Mg3O2S (No. 164) was studied in HSEsol, where its computed energy band gap equals 1.47 eV.

Within RPBE+U, Zn2HfTiO6 (No. 12) (remark: doubtful) is found to have a hole effective mass (harmonic mean over directions) of 1.982 m_e.